DFT results

r²SCAN gives orthorhombic Ba2NbN3 (space group #64) a density-of-states mass of conduction electrons of 1.1 m0, a conduction band effective density of states N_c at 300 K of 2.8e+19 cm⁻³, an energy separation to the next conduction band of 0.18 eV, an effective hole mass of 1.6 m0, a m*_DOS,h of 2.7 m0 and a valence-band effective DOS at 300 K of 1.1e+20 cm⁻³.